Calculated properties

Calculations on the 2D heterostructure GeSe/Sb2Te2Se with HSE06 with r²SCAN's spin-orbit shift yield a theoretical bandgap of the bottom layer of 0.762 eV and a theoretical bandgap of the top layer of 1.819 eV.
With r2SCAN, we obtain for TiCr2 deposited on ZnSe(001) a γ_int of 0.32 J/m².
Calculations on Pt(111) deposited on Sc2O3(110) with r²SCAN+rVV10 with HSE06 band edges yield an electron Schottky barrier of 3.10 eV.
With r²SCAN+rVV10, we obtain for CaNb2O6(010)/Ba2ZrS4(001) a work of separation W_sep of 0.97 J/m², a minimum interfacial distance of 2.57 Å and a potential step due to the interface dipole of 1.41 eV.